DFT results

We ran r2SCAN meta-GGA on the recoil ejection of Pt from the surface of pristine Pt(111) (kick along the outward normal to the outermost Pt, 9 Pt-Pt bonds to the surface, 0.80 nm² cell at 0 K) and found that its mean length of the Pt-Pt bonds anchoring it to the surface, before the kick is 2.78 Å, its atoms-in-molecules (AIM) charge on the kicked Pt before the impulse is -0.05 e and its mean partial charge from Bader analysis on the platinum attached to it before momentum transfer is -0.02 e.